Simulation summary

Calculations on tetragonal NaAg2AsO4 [I-42m] with DFT-HSE06 (remark: doubtful) yield a hole effective mass (harmonic mean over directions) of 2.875 m_e.
With DFT-r2SCAN, we obtain for a Mg dopant on an Al site in alpha2-Ti3Al (1/6 substitution) a cell parameter a of 5.775 Å, a c-axis lattice parameter of 4.649 Å, an average nearest-neighbor distance at the 12-coordinate dopant site of 2.904 Å and a volume change per atom of 1.349 %.
With DFT-r2SCAN, we obtain for a neutral In-on-Sc antisite (site 1 of 2) in Sc4InGeC2 [P-6m2] (32-atom cell) a near-Fermi-level density of states (DOS, window half-width ≈ 0.4 eV) of 0.344 states/eV per atom.
Calculations on monoclinic RbAuBr4(001) [P21/c] (slab thickness = 17.5 Å) with DFT-r2SCAN yield an ionization energy of 6.97 eV.
Calculations on a Zn dopant on an Al site in tetragonal MgLa2Al [P4/mmm] (1/8 substitution) with rev-vdW-DF2 (remark: doubtful: it includes the strain energy of another functional's geometry) yield a ΔE_sub of 0.07 eV.
Calculations on LaHS2 [P21/m] with GAM (remark: doubtful: the cell is unstable against strain in DFT) yield a bulk elastic modulus of 41 GPa.
Calculations on hexagonal TiNb2Zn6(10-10) [P6/mmm] (slab thickness = 6.3 Å) with PET-OMat-S (machine-learned potential) yield a surface energy σ of 1.46 J m-2.
With mBEEF, we obtain for a Pb dopant on an Ag site in triclinic Mg13Ag2 [P-1] (1/6 substitution) (remark: doubtful) a near-Fermi-level density of states (DOS, window half-width ≈ 0.4 eV) of 0.344 states/eV per atom.
Calculations on a neutral O vacancy defect (site 2 of 5) in triclinic Li2UMo2O10 [P-1] (30-atom supercell, referenced to the pure elements) with MS2 (remark: doubtful: it includes the strain energy of another functional's geometry) yield a ΔE_f of 4.94 eV.
Calculations on the (110) surface of Sc5RhAu4 [P4/mmm] (9.4 Å film) with MS0 (remark: doubtful) yield a near-Fermi-level density of states (DOS, window half-width ≈ 0.2 eV) of 0.674 states/eV per atom.
With r²SCAN+D3(BJ), we obtain for rhombohedral RhSb3S8 [R-3m] an average volume per atom of 21.7 Å³/atom.
With M05-2X, we obtain for monoclinic Ba2SiO2S2 [P21/m] a calculated widest DOS gap near the Fermi level E_F of 6.771 eV and a calculated energy separation between the highest filled and lowest empty states of 6.771 eV.
Calculations on Ba3EuH4Cl4 [I4mm] with DFT-PBEsol yield a Hill shear modulus of 20.20 GPa, an E_Hill of 51.57 GPa, a highest phonon frequency at q = 0 for the cell used in the calculation of 911.3 cm^-1, a maximum local spin moment of 6.750 Bohr magnetons, an energy of mixing ΔE_mix (reference states: EuHCl and BaHCl, both in space group P4/nmm) of 16.64 meV/atom and an isotropic Poisson ratio (VRH) of 0.277.
Calculations on a neutral Cd vacancy defect in monoclinic Cs4CdZnPb2 [C2/m] (32-atom supercell, referenced to the pure elements) with DFT (LDA) (remark: doubtful: it includes the strain energy of another functional's geometry) yield a ΔE_f of 0.94 eV.
Calculations on tetragonal AuCu2 [I4/mmm] with r²SCAN+SOC yield a near-Fermi-level density of states (DOS, window half-width ≈ 0.2 eV) of 0.301 states/eV per atom and a Fermi velocity averaged over the Fermi surface of 10.07 10⁵ m/s.
With DFT-r2SCAN, we obtain for orthorhombic BaCu2Ga5(010) [Immm] (slab thickness = 17.7 Å) an electron work function of 4.01 eV.